First-principles data

the reaction AlHBr2* → AlHBr* + Br* on W(110) was studied in rev-vdW-DF2 (remark: this method missed its lab check; the saddle is mainly another motion than the bond's breaking), where its activation barrier from the adsorbed reactant equals 0.06 eV and its energy of the transition state relative to the gas-phase reactant equals -2.93 eV.